Calculated properties

Formula  Symmetry  System  Functional  Remark  Result
bixbyite In2O3  Ia-3  Cr on In's site, charge 0, spin 3/2, on the In site with 6 O at a mean 2.18 Å, about S6 symmetry, nucleus: O with 4 In at 2.13 to 2.22 Å, 4.02 Å from the atom with the most spin, mean of 6 alike  HSE06 hybrid DFT  -  ¹⁷O principal hyperfine coupling constant (smallest in magnitude) -0.04 MHz; ¹⁷O A-tensor eigenvalue of intermediate magnitude -0.09 MHz; ¹⁷O principal hyperfine coupling constant (largest in magnitude) -0.58 MHz; core-polarization contribution to the ¹⁷O isotropic hyperfine coupling constant -0.01 MHz
monoclinic hafnium dioxide  -  Sr-on-Hf substitution (SrHf), spin magnetic moments of 1 and 0 μB in charge states -1 and -2, respectively  HSE06 hybrid DFT  one charge is never the lowest (negative U); such energies were too low in their lab check  vertical luminescence energy for conduction-band electron capture, initial defect charge -1 2.96 eV
gaseous GaH3(NH3)  -  name: amminetrihydridogallium  ωB97M-V//ωB97X-D3(BJ)  -  ΔE for relaxation of the cation from the neutral geometry to a weakly bound fragment complex -1.56 eV
YAl3N4  Cm  As on N's site, an ordered alloy, on the 2a site with 4 Al neighbours at a mean 2.02 Å  r2SCAN meta-GGA  -  Q$_{Bader}$(As), q = +3 -0.64 e; Q$_{Bader}$(As), q = +2 -1.10 e; Q$_{Bader}$(As), q = +1 -1.80 e; Q$_{Bader}$(As), q = 0 -2.22 e
gas-phase reaction CrO2I2 → CrO2I + I  -  -  CCSD(T)//PBE0-D3(BJ)  a large T1 diagnostic  BDE_298 183.0 kJ/mol
underdense amorphous InGaZnO$_{4}$ of density 4.75 g/cm³  -  Ga atom (bonded to 4 O at 1.81 to 1.91 Å) (the 3rd highest in coupling of 3 such), quenched structure 6, no defects  LAK on r²SCAN geometries  such values missed their lab check; a learned potential made the glass  ⁷¹Ga QCC (C_Q) -15.6 MHz
InP (space group F-43m) doped with 7.3×10²⁰ cm⁻³ S occupying 3.7% of the P sublattice  -  ordered neutral dopants, lattice constants fixed at pristine r2SCAN+rVV10 values  r2SCAN meta-GGA  not checked against measurements  spin-orbit-induced change in the band-filling energy E$_{F}$ − E$_{c}$ of the undoped host at equivalent rigid-band electron doping -0.002 eV
SiO$_{2}$(101) surface (α-cristobalite) bearing 4.9 OH/nm² as single silanols  -  reaction O-MoCl4* + SiH4 → O-MoHCl3* + SiH3Cl (ligand swap with a co-reactant; following O-H* + MoCl5 → O-MoCl4* + HCl; the grafted Mo is bonded to one O of the surface), surface cell area 1.63 nm²  r²SCAN+rVV10  not checked against measurements  E$_{ads}$ of the unreacted molecule (negative = bound) -0.16 eV; energy of the separated products relative to the separated reactants 0.13 eV; reaction energy excluding product desorption (separated reactants to adsorbed products) -0.35 eV; desorption energy of the volatile product 0.48 eV
platinum (Pt)  Fm$\bar{3}$m  Cl trapped at a vacancy, chlorine uptake from gaseous Cl$_{2}$ at a site bordered by 9 Pt, counting the cost of creating the vacancy  r2SCAN meta-GGA  not checked against measurements; run without spin, though r2SCAN would give the crystal moments  solution energy without ZPE correction 2.59 eV; heat of solution with zero-point correction 2.61 eV
vacant O site near the boundary between non-crystalline HfO$_{2}$ and non-crystalline In$_{2}$O$_{3}$  -  0.0 Å into the amorphous HfO2 from interface 1, total charge +1, reaction: H in the O vacancy → the vacancy + H on a nearby anion  HSE06 + transition-state theory with a kT/h prefactor  one path at one site in one model; an end point may not be fully relaxed; may include a change elsewhere in the stack; more than one step, with one saddle converged; not checked against measurements  lg(k$_{f}$/s⁻¹), ZPE-corrected, at 125 °C -13.4; lg(k$_{f}$/s⁻¹), ZPE-corrected, at 400 °C -2.4
nickel monosilicide (NiSi)  Pnma  MnP structure with b < a < c, under uniaxial tensile stress in the [011] direction  r2SCAN meta-GGA  the structure may change to another form before the highest stress  minimum Ni–Ni distance at maximum stress among atoms that are neighbors in the unstrained crystal 2.41 Å; length of the longest original Ni–Ni bond at the stress maximum 3.68 Å; minimum Si–Si distance at maximum stress among atoms that are neighbors in the unstrained crystal 2.56 Å; length of the longest original Si–Si bond at the stress maximum 3.23 Å; min. Ni-Si distance at max. stress (neighbors defined at zero strain) 2.3 Å; d$_{max}$(Ni–Si) at peak stress over pairs that are neighbors at zero strain 2.45 Å
substitutional nitrogen impurity (N_O) in amorphous In-Ga-Zn-O of composition In:Ga:Zn = 3:1:1  -  average over sites  r2SCAN meta-GGA  a learned potential made the glass; not checked against measurements, and a related check on crystals missed  incorporation energy of ½N$_{2}$ into the O vacancy (initial charge 0, final charge -1, Fermi energy at the CBM, negative if exothermic) 0.81 eV
chlorinated rutile TiO2(110), with 2.6 terminal Cl and 2.6 bridging Cl per nm²  -  surface O atom (bonded to 2 Ti; 1.2 Å below the surface's top heavy atom; one of 3 alike)  PBEsol ΔSCF on r²SCAN+rVV10 geometries  its lab check passed, but had no case like this  vacuum-referenced O 1s core-level binding energy calibrated against one experimental peak 536.32 eV; O 1s chemical shift referenced to the substrate's own O 1s line -0.21 eV
perovskite SrTiO3 with 3 Ba for Sr in 4 formula units  -  lowest arrangement found, (001) film at -2% biaxial strain, space group P4mm, pseudocubic axes a ≤ b, single domain at 0 K and fixed strain  DFT-LDA  the same calculation in r2SCAN+rVV10 missed its lab check; for one orientation of the dopants; the cell is polar, so this may be a frozen ferroelectric's response; omits the quantum motion that keeps real SrTiO3 non-polar  mean static dielectric constant ε$_{0}$ 78.2; static k value in the film thickness direction 32.0; static k-value in the a direction 101; static permittivity in the b direction 101; static dielectric constant along c 32.0
atomic Cl adsorbate on the Al$_{3}$Ti(110) surface with Al termination  -  -  detailed balance with unit sticking on r²SCAN+rVV10//rev-vdW-DF2  the same calculation in rev-vdW-DF2 missed its lab check on binding energies  log10 of the desorption rate constant in s⁻¹ at 200 °C -25.3; log10 of the desorption rate constant in s⁻¹ at 300 °C -18.5; log10 of the desorption rate constant in s⁻¹ at 400 °C -13.7
La/Ga co-doped CaTiO$_{3}$ perovskite (4 La replacing Ca and 4 Ga replacing Ti per 8 f.u.)  -  SG P1, 1 SQS cell, unstressed, pc axes a ≤ b ≤ c  r²SCAN+rVV10  this method missed its lab check; the perovskite cell's tilts and polarity may come from its cation order; the cell is polar, so this may be a frozen ferroelectric's response  frequency of the a-polarised soft phonon 84 1/cm; soft-mode frequency along the b axis 84 1/cm; soft-mode frequency along the c axis 230 1/cm; relative contribution of the soft mode to the lattice dielectric constant along a 0.14; soft-mode fraction of the ionic dielectric constant along b 0.46; fraction of the c-axis ionic permittivity due to the soft mode 0.21